Simulation summary

Al₃PAsSb (P3m1, trigonal) was studied in PBEsol, where its volume equals 24.0 Å³/atom. anduoite (RuAs₂) (+3% (001) biaxial strain, out-of-plane dimension fixed) was studied in r2SCAN, where its lowest optical phonon at the zone centre (negative if imaginary) equals 124.2 cm⁻¹. A sheet of SnBiSbSe₄ was studied in LDA (VWN), where its calculated smallest direct gap equals 0.841 eV. Within r2SCAN, Al₂AsSb (P4̄m2, tetragonal) (fixed Ga₂AsSb cell) is found to have a shear modulus (Hill average) of 38.08 GPa, a Young's modulus (Hill average) of 96.21 GPa, an elastic constant C11 of 126.0 GPa, an elastic constant C12 of 27.19 GPa and an elastic constant C13 of 50.40 GPa.